Calculated properties

La2LuSi2 in P4/mbm by DFT-r2SCAN => lightness (L*) 76, colour parameter a* -4, color parameter b* 5, C* value in CIELAB color space 6
Pt<sub>2</sub>Nb<sub>3</sub>Ti<sub>4</sub> in P-3m1 by DFT-r2SCAN => interband ε<sub>2</sub> at 0.5 eV 64, interband ε<sub>2</sub> at 0.75 eV 62, interband ε<sub>2</sub> at 1 eV 59, interband ε<sub>2</sub> at 1.25 eV 60, interband ε<sub>2</sub> at 1.5 eV 61, interband ε<sub>2</sub> at 2 eV 37
Al<sub>9</sub>Mn<sub>3</sub>Ge in P6<sub>3</sub>/mmc by DFT-r2SCAN => N_3d(E<sub>F</sub>) of Mn in states/(eV·Mn atom) 1.03, N_3p(E<sub>F</sub>) of Al in states/(eV·Al atom) 0.23, N_4s(E<sub>F</sub>) of Ge in states/(eV·Ge atom) 0.021, N_4p(E<sub>F</sub>) of Ge in states/(eV·Ge atom) 0.32
Zn<sub>4</sub>Au<sub>5</sub>Ti in Pmmm by DFT-r2SCAN => minimum Au–Zn interatomic distance 2.70 angstrom, minimum Ti–Au interatomic distance 2.82 angstrom
Cs<sub>5</sub>H<sub>2</sub>F<sub>3</sub> in C2/m by r²SCAN+rVV10 => electron DOS effective mass 1.1 m_e, CB effective density of states at 300 K 2.8e+19 per cm³, gap to the next-higher conduction band 0.25 eV, valence-band hole effective mass 5.5 m_e, hole DOS mass m<sub>dh</sub> 7.3 m_e, effective density of states in the valence band at 300 K 4.9e+20 per cm³
Rb2PaF6 in P42/mnm by DFT-HSE06 => max abs(m) in Pa atomic spheres 0.79 μB
TaRb<sub>2</sub>Cl<sub>4</sub>F<sub>2</sub> in C2/m by r²SCAN+rVV10 => E<sub>coh</sub> (SOC) 4.29 eV atom⁻¹
AuHf<sub>2</sub>Si<sub>2</sub> in P4/mbm by DFT-r2SCAN => mean Bader charge on hafnium atoms 1.52 e, mean Bader charge on gold atoms -1.24 e, mean Bader charge on silicon atoms -0.89 e
YCo2SiP in I4mm by DFT-r2SCAN => bulk modulus K 154 GPa
Sc<sub>3</sub>Tl<sub>2</sub>CsF<sub>12</sub> in R-3m by DFT-r2SCAN => occupation n_3d per Sc atom 1.0, Sc 3d-band center vs. VBM (occupied states) -3.34 eV, occupation n_2p per F atom 5.6, F 2p-band center vs. VBM (occupied states) -2.52 eV
Y<sub>2</sub>PI<sub>2</sub> in P-3m1 by r²SCAN+rVV10 => ε<sub>1</sub> at 633 nm 5.9, imaginary part of the relative permittivity at 633 nm 0.45
Y3IrO7 in Cmcm by DFT-r2SCAN => electron effective mass m<sub>e</sub>* along the c direction 1.8 m_e, conduction-band effective mass along b 9.0 m_e, effective mass of electrons along the crystallographic a axis 13 m_e